DFT results

* C17H13NO2 (space group P2_1, No. 4): r2SCAN+rVV10 valence-band separation Ev1 − Ev2 0.00 eV
* sodium bismuth sulfide (space group R-3m, No. 166): DFT-r2SCAN density of states effective mass for electrons 0.47 m_0, CB effective density of states at 300 K 8.2e+18 cm⁻³, energy separation to the next conduction band 1.28 eV, hole effective mass 1.2 m_0, hole DOS mass mdh 7.3 m_0, NV (300 K) 4.9e+20 cm⁻³
* CsRbS4Y2 (space group P-6m2, No. 187): r2SCAN+rVV10 5p orbital population per Cs atom (occupied states) 5.9, cesium 5p band centre (filled states only, valence band top at zero) -7.91 eV, 4p orbital population per Rb atom (occupied states) 6.0, rubidium 4p band centre (filled states only, valence band top at zero) -10.07 eV, 4d orbital population per Y atom (occupied states) 1.7, 3p orbital population per S atom (occupied states) 5.0
* Ta2Cr3Fe (space group R-3m): DFT-r2SCAN elastic stiffness C11 349 GPa, elastic stiffness C12 201 GPa, elastic stiffness C13 151 GPa, elastic stiffness C33 384 GPa, elastic stiffness C44 92.1 GPa, elastic stiffness C14 2.0 GPa
* Cs2Te4U (space group I4/mmm, No. 139): r2SCAN+rVV10 mean Bader basin volume V_Bader of Cs 42.0 Å^3, mean Bader basin volume V_Bader of U 20.9 Å^3, mean Bader basin volume V_Bader of Te 51.9 Å^3
* FeHf10Sb5 (space group I422, No. 97), 121Sb Mössbauer spectrum: DFT-r2SCAN mean IS (vs. InSb) 2.53 mm/s
* AuSiSr (space group P2_13, No. 198): DFT-r2SCAN E_f -0.7 eV/atom
* Na6MnBr8 (space group Fm-3m): r2SCAN+U+rVV10 calculated smallest direct gap 4.25 eV
* Co2V2O5(SeO3)2 (space group P21/m): r2SCAN+U 2p orbital population per O atom (occupied states) 4.8, oxygen 2p band centre (filled states only, valence band top at zero) -3.47 eV
* AgIn3La2 (space group P3m1, No. 156): DFT-r2SCAN elastic stiffness C11 112 GPa, elastic stiffness C12 48.6 GPa, elastic stiffness C13 35.6 GPa, elastic stiffness C33 74.7 GPa, elastic stiffness C44 45.4 GPa, elastic stiffness C14 2.8 GPa
* O10Rb4U3 (space group Cmmm, No. 65): r2SCAN+U density of states effective mass for electrons 28 m_0, CB effective density of states at 300 K 3.6e+21 cm⁻³, CB1–CB2 separation within the CBM spin channel 0.00 eV, opposite-spin CB edge relative to the overall CB minimum 0.03 eV, hole DOS mass mdh 23 m_0, NV (300 K) 2.8e+21 cm⁻³
* FeMgSb (space group P4/nmm, No. 129): DFT-r2SCAN net magnetization 0.0 μB/atom